DFT results

compound & case & theory & remark & desorption energy of the etching product [eV] \\
\hline
GaF$_3$(01$\bar{1}$2) with a single GaF$_3$ unit added & reaction Ga(NH3)* + 3 F* → GaF3(NH3)(g) at the added Ga atom (originally bonded to 6 F), surface unit cell of 2.01 nm² & HSE06-D3(BJ)//r2SCAN+rVV10 & not checked against measurements & 2.69 \\